{"formula": "CsS₂Sb", "sg": "R3̄m", "xc": "vdW-DF-C09", "formation energy [eV/atom]": -0.95}
{"formula": "CaZn2SeO6", "sg": "R3", "xc": "GAM", "remark": "doubtful: it includes the strain energy of another functional's geometry", "formation energy [eV/atom]": -1.16}
{"formula": "AsMg₂Na₂Sb", "sg": "P4/nmm", "case": "superlattice with a 2 + 2 repeat", "xc": "PET-OMat-S (machine-learned potential)", "formation energy [eV/atom]": -0.56}
{"formula": "Ag₃In₂Ni", "sg": "P2/m", "xc": "r2SCAN meta-GGA", "formation energy [eV/atom]": 0.02}
{"formula": "Al₅Ga₂P₄Sb₃", "sg": "R3m", "xc": "HSE06 hybrid DFT", "formation energy [eV/atom]": -0.42}
{"formula": "Al₂Au₂SSe₃", "sg": "C2", "xc": "DFT-LDA", "remark": "doubtful: it relaxed to a cell whose proportions differ from the given one's by over 8%", "formation energy [eV/atom]": -0.53}
{"formula": "TiCu2Ag", "sg": "P4mm", "xc": "HSE06 hybrid DFT", "remark": "doubtful: it includes the strain energy of another functional's geometry", "formation energy [eV/atom]": 0.10}
{"formula": "ZnCdAl2As2O2", "sg": "P21", "xc": "optPBE-vdW", "formation energy [eV/atom]": -1.09}
{"formula": "InMgRbSr", "sg": "F4̄3m", "xc": "HSE06 hybrid DFT", "remark": "doubtful: it includes the strain energy of another functional's geometry", "formation energy [eV/atom]": 0.09}
{"formula": "H₅IrSr₂", "sg": "I4mm", "xc": "DFT-LDA", "formation energy [eV/atom]": -0.85}
{"formula": "S₃Se₂Zn₅", "sg": "Cm", "xc": "MACE-MPA-0 (machine-learned potential)", "formation energy [eV/atom]": -0.77}
{"formula": "CdO₈S₂Sr", "sg": "P3̄m1", "xc": "r2SCAN meta-GGA", "formation energy [eV/atom]": -1.95}
{"formula": "Al₆CuLa", "sg": "P4/mmm", "xc": "r2SCAN meta-GGA", "formation energy [eV/atom]": -0.32}
{"formula": "BaCaTe₂", "sg": "P4/mmm", "xc": "PBEsol+D3", "formation energy [eV/atom]": -1.73}
{"formula": "C₂GeSi₂Sn", "sg": "P3m1", "xc": "TPSS", "remark": "doubtful: it includes the strain energy of another functional's geometry", "formation energy [eV/atom]": 0.44}
{"formula": "Be₄PbSSe₄", "sg": "I4̄m2", "xc": "PET-MAD-S 1.6 (machine-learned potential)", "formation energy [eV/atom]": -0.79}
{"formula": "CuInScY", "sg": "F4̄3m", "xc": "SevenNet-l3i5 (machine-learned potential)", "formation energy [eV/atom]": -0.31}
{"formula": "Mo4CuGa", "sg": "I422", "xc": "DFT-LDA", "remark": "doubtful: it includes the strain energy of another functional's geometry", "formation energy [eV/atom]": 0.18}
{"formula": "Mo₂NiRu", "sg": "Cmmm", "xc": "HSE06 hybrid DFT", "formation energy [eV/atom]": 0.10}
{"formula": "Hg₂SSe₃Zn₂", "sg": "P3m1", "xc": "LDA+SOC", "formation energy [eV/atom]": -0.44}
{"formula": "AsGa₃P₃Sb", "sg": "R3m", "xc": "PET-OMat-S (machine-learned potential)", "formation energy [eV/atom]": -0.17}
{"formula": "RbMg4P3", "sg": "P4/mmm", "xc": "PET-OMat-S (machine-learned potential)", "formation energy [eV/atom]": -0.65}
{"formula": "AgSc₂Zr₂", "sg": "I4/mmm", "xc": "revTPSS", "remark": "doubtful: it includes the strain energy of another functional's geometry", "formation energy [eV/atom]": -0.09}
{"formula": "Hg4Te3S", "sg": "P-43m", "xc": "SOGGA11", "formation energy [eV/atom]": -0.24}